Calculated properties

Crystal; Case; Method; Remark; O 1s binding energy shift in the initial-state approximation, relative to the O mean in the pristine film [eV]; ΔEB(O 1s, initial state) with respect to the same site in the defect-free cell [eV]
a-In–Ga–Zn–O with cation ratio In:Ga:Zn = 1:4:1; "O atom (bonded to 2 In and 2 Ga; 3.51 Å from the defect) at an O vacancy (charge 0; the missing O was bonded to 1 In, 1 Ga and 2 Zn; nearest metals Zn at 1.7 Å, In at 1.7 Å, Zn at 1.8 Å, Ga at 2.4 Å and Ga at 3.6 Å)"; DFT (r2SCAN); "not checked against measurements; a learned potential made the glass; with the core hole its sign may differ"; 0.23; -0.16
Ga₂O₃ in the amorphous phase; "O atom (bonded to 3 Ga; 2.90 Å from the defect) at interstitial H (charge -1; as a hydroxyl; nearest metals Ga at 2.5 Å, Ga at 2.6 Å, Ga at 3.1 Å, Ga at 3.1 Å and Ga at 3.2 Å)"; DFT (r2SCAN); "not checked against measurements; a learned potential made the glass; metals trap two of the electrons; includes a lasting rearrangement of the glass; without the cell's charged background, about 0.2 eV higher per unit of positive charge; with the core hole its sign may differ"; -0.04; 0.08
a-In–Ga–Zn–O with cation ratio In:Ga:Zn = 5:1:3; "O atom (of a hydroxyl; neighbours In at 2.20 Å (which has 5 O), In at 2.21 Å (6 O), Zn at 2.38 Å (5 O); H at 0.965 Å; 0.97 Å from the defect) at interstitial H (charge -1; as a hydroxyl; nearest metals Zn at 2.6 Å, Zn at 2.6 Å, In at 2.6 Å, In at 2.6 Å and Ga at 2.7 Å)"; DFT (r2SCAN); "not checked against measurements; a learned potential made the glass; metals trap two of the electrons, and in HSE06 such forms are almost never as stable as charge +1; includes a lasting rearrangement of the glass; without the cell's charged background, about 0.2 eV higher per unit of positive charge; with the core hole its sign may differ"; 0.56; 0.67
a-In–Ga–Zn–O with cation ratio In:Ga:Zn = 4:2:3; "O atom (bonded to 2 In and 1 Ga; 3.45 Å from the defect) at an O vacancy with one H 2.8 Å away (charge -1; as H on metal; the missing O was bonded to 3 In; the metals nearest to the vacant site are In at 1.9 Å, In at 2.0 Å, In at 2.5 Å, In at 3.1 Å and In at 3.2 Å)"; DFT (r2SCAN); "not checked against measurements; a learned potential made the glass; metals trap two of the electrons, and in HSE06 such forms are almost never as stable as charge +1; without the cell's charged background, about 0.2 eV higher per unit of positive charge; with the core hole its sign may differ"; 0.17; 0.02